According to r2SCAN+rVV10, HfCl4 adsorbed on Si(100)-(2×1), with one NH2 and one H on each dimer, and every NH2 on the same side of the row (1.18 nm² cell) has a shortest distance from the molecule's Hf to the surface's N of 2.41 Å and an elongation of the molecule's most stretched Hf-Cl bond on adsorption of 5 %.